(11-20)-oriented PdAu2Te6 surface (P-31m); optB86b-vdW; surface energy per unit area: 0.5 J/m^2
HfIr3 (Pm-3m), (221) surface; DFT (r2SCAN); surface energy per unit area: 2.9 J/m^2
(100)-oriented MnSc2O4 surface (Fd-3m); r2SCAN+U; surface energy per unit area: 1.3 J/m^2
(103)-oriented ordered NiSn0.25Ge0.75 surface (P2_1/m), without spin polarization; DFT (r2SCAN); surface energy per unit area: 1.4 J/m^2
(100)-oriented LiB6 surface (Pm-3m); DFT (r2SCAN) (remark: perhaps lowered by a distortion); surface energy per unit area: 1.3 J/m^2
Sc2BiTe (P63/mmc), (20-21) surface; DFT (r2SCAN); surface energy per unit area: 0.7 J/m^2
Zn2VO4 (P4122), (102) surface; DFT (r2SCAN) (remark: may be polar); surface energy per unit area: 1.1 J/m^2
(111)-oriented C15 ZrW2 surface; DFT (r2SCAN); surface energy per unit area: 3.2 J/m^2
V6O11 (P-1), (011) surface; r2SCAN+U; surface energy per unit area: 1.1 J/m^2
(0001)-oriented Zn2Ti3O8 surface (P6_3mc); DFT (r2SCAN) (remark: may be polar); surface energy per unit area: 0.9 J/m^2
(101)-oriented orthorhombic LaTiO3 surface; r2SCAN+rVV10; surface energy per unit area: 1.6 J/m^2
(10-13)-oriented Mn3Ir surface (P6_3/mmc); DFT (r2SCAN); surface energy per unit area: 2.0 J/m^2